Simulation summary

[DFT-PBEsol] tetragonal Be₄BC in P4/mmm: Allen–Dynes logarithmic average frequency = 55.8 meV, clean-limit London penetration depth = 38 nm, superconducting coherence length in the clean limit = 1168 nm, λ × mean-squared phonon energy = 1588 meV²
[DFT-r2SCAN] CuNb2BSe2 in P3m1, spin-orbit: if heavy: Allen–Dynes logarithmic average frequency = 21.3 meV, electron–phonon coupling constant times mean square phonon energy (r2SCAN, including any spin–orbit correction) = 200 meV²
[DFT-r2SCAN] hexagonal AlB₂ in P6/mmm, spin-orbit: if heavy: Allen–Dynes logarithmic average frequency = 47.4 meV, London magnetic penetration depth of the defect-free crystal (r2SCAN plus any SOC correction) = 26 nm, coherence length ξ of the defect-free superconductor from r2SCAN, with any correction for spin-orbit interaction = 535 nm, r2SCAN pairing gap variation over the Fermi surface, with spin-orbit correction if any = 98 %, electron–phonon coupling constant times mean square phonon energy (r2SCAN, including any spin–orbit correction) = 1621 meV²